{"compound": "reaction Rh(acac)2* → Rh(CH3C(O)CHC(CH2)O)(acac)* + H* on Si-terminated MnP-type RhSi(011) (axes b < a < c)", "system": "acac: acetylacetonate", "method": "rev-vdW-DF2", "remark": "this method missed its lab check", "activation energy (Ea) relative to the adsorbed reactant state [eV]": 0.72}